Simulation summary

[RPBE//rev-vdW-DF2] SiH3 adsorbed on Ru(10-15) precovered with 8.9 O per nm², 1.35 nm² cell (remark: the same calculation in rev-vdW-DF2 missed its lab check on clean surfaces; the layer rearranges into a higher form than its reference, and a lower one may exist; an adsorbed state may be short-lived; the search may have missed a lower arrangement of the layer): change in adsorption energy relative to the clean surface (positive = weaker binding) = 0.94 eV
[rev-vdW-DF2] IrCp(CO)2 adsorbed on Ir(111) precovered with 5.6 NH per nm², slab area 1.61 × 10⁻¹⁴ cm² per cell (remark: this method missed its lab check on clean surfaces; the layer rearranges into a lower form than its reference; an adsorbate's ring lies on the surface, and has nearly left its metal; the layer has a lower arrangement that the search missed; the search may have missed a lower arrangement of the layer; it binds differently on the clean surface): change in adsorption energy relative to the clean surface (positive = weaker binding) = 1.11 eV